First-principles data

| Compound | Space group | Case | Method | Remark | Computed E_g (direct) [eV] | lab value |
|---|---|---|---|---|---|---|
| α-SnS | - | +3% biaxial strain in the (100) plane | evGW0@r²SCAN | doubtful: the result may owe much to the strain of another method's geometry | 1.895 | unstrained SnS (orthorhombic, Pnma): smallest direct gap = 1.3 eV |
| BaSrCa2Sn2 | Pmn21 | - | TPSS | - | 0.355 | - |
| NaK2I3 | P-3m1 | - | DSH | - | 6.397 | - |
| WOCl4 | I4 | - | HSEsol | - | 2.949 | - |
| YScIn2N4 | C2/m | - | DFT-PBEsol | - | 1.977 | - |
| NbS2F2 | P-1 | at 4 GPa | HSE06+D3(BJ) | - | 2.669 | - |
| Ga3AlP2As2 | Fmm2 | +1.8% shear strain between [010] and [001] | DD-RSH-CAM | - | 2.044 | - |
| Ca4N2ClI | P-6m2 | -1% uniaxial strain along [11-20] | evGW@r²SCAN | - | 4.196 | - |
| Ga3Al4P6As | R3m | - | r²SCAN+rVV10 | - | 1.940 | - |
| Sc4TiO8 | C2/m | - | r²SCAN-L | - | 3.024 | - |
| TlHgInCl6 | P312 | - | DD-r²SCANH | - | 5.543 | - |
| YScO4 | Cm | - | r²SCANh | - | 5.176 | - |